First-principles data

Bi4S3O3 in No. 9 | BLYP+D3(BJ) (remark: doubtful: it includes the strain energy of another functional's geometry) | energy of mixing from Bi2O3 and Bi2S3 in the P31c structure: 118.2 meV/atom